{"compound": "gaseous Rh(O2CH)3", "system": "name: tris(formato)rhodium", "method": "ωB97M-V without VV10//ωB97X-D3(BJ)", "dipole moment [D]": 0.00}
{"compound": "gaseous AlI", "method": "PBE0-D3(BJ)", "dipole moment [D]": 1.82, "HOMO energy [eV]": -6.76, "calculated HOMO-LUMO gap [eV]": 4.81, "zero-point energy [kJ/mol]": 1.9, "standard entropy at 298 K [J/(mol K)]": 248}
{"compound": "gaseous GeH2(NHMe2)", "method": "PBE0-D3(BJ)", "dipole moment [D]": 4.78, "HOMO energy [eV]": -5.58, "calculated HOMO-LUMO gap [eV]": 4.98, "zero-point energy [kJ/mol]": 287.2, "standard entropy at 298 K [J/(mol K)]": 338, "harmonic wavenumber of the strongest infrared band [cm-1]": 1853}
{"compound": "gaseous PMe2(OtBu)", "method": "PBE0-D3(BJ)", "dipole moment [D]": 0.31, "HOMO energy [eV]": -6.24, "calculated HOMO-LUMO gap [eV]": 6.08, "zero-point energy [kJ/mol]": 528.8, "standard entropy at 298 K [J/(mol K)]": 426, "harmonic wavenumber of the strongest infrared band [cm-1]": 990}
{"compound": "gaseous AlMe2Cl(PH3)", "method": "PBE0-D3(BJ)", "dipole moment [D]": 4.41, "HOMO energy [eV]": -7.36, "calculated HOMO-LUMO gap [eV]": 6.69, "zero-point energy [kJ/mol]": 261.0, "standard entropy at 298 K [J/(mol K)]": 420, "harmonic wavenumber of the strongest infrared band [cm-1]": 686}
{"compound": "gaseous [AlH2(NH2)]2", "method": "PBE0-D3(BJ)", "dipole moment [D]": 0.00, "HOMO energy [eV]": -7.96, "calculated HOMO-LUMO gap [eV]": 7.35, "zero-point energy [kJ/mol]": 220.3, "standard entropy at 298 K [J/(mol K)]": 317, "harmonic wavenumber of the strongest infrared band [cm-1]": 1891}
{"compound": "isolated system of one neutral scandium atom and one neutral lead atom", "system": "lowest-energy state found, μ > 0 for Pb(δ+) polarity", "method": "scalar-relativistic r2SCAN", "dipole moment (1.3 Å apart) [D]": -6.97, "dipole moment (1.4 Å apart) [D]": -6.86, "dipole moment (1.5 Å apart) [D]": -2.94, "dipole moment (1.6 Å apart) [D]": -2.70, "dipole moment (1.8 Å apart) [D]": -2.21, "dipole moment (2 Å apart) [D]": -2.89}
{"compound": "isolated system of one neutral neon atom and one neutral rhenium atom", "system": "lowest-energy state found, μ > 0 for Re(δ+) polarity", "method": "scalar-relativistic r2SCAN", "dipole moment (0.6 Å apart) [D]": -0.27, "dipole moment (0.7 Å apart) [D]": -1.86, "dipole moment (0.8 Å apart) [D]": -1.93, "dipole moment (0.9 Å apart) [D]": -2.27, "dipole moment (1 Å apart) [D]": -3.46, "dipole moment (1.1 Å apart) [D]": -3.46}